r²SCAN+rVV10 run on bare Co(0001), reaction MoO2Cl2 → MoO2Cl* + Cl* at a full inhibitor layer of acetylacetone (enol) (bound by Hacac → C5H7O2* + ½ H2; 2.7 per nm²), 1.47 nm² cell (remark: not checked against measurements) finished: reaction energy to the adsorbed products, relative to the separated reactants = -0.56 eV
HSE06 ΔSCF on r²SCAN+rVV10 geometries run on clean α-Al₂O₃(0001), Si atom (in C3H9OSi; bonded to O and 2 C, and to O of the surface) of reacted SiMe3(OMe) (split into C3H9OSi (on Al and O) and CH3 (on Al)), areal coverage of 0.73 per square nanometer (remark: not checked against measurements; other products may be lower) finished: core-level Si 2p3/2 binding-energy shift (relative to Si bonded to O and 3 C in gaseous SiMe3(OMe)) = 0.93 eV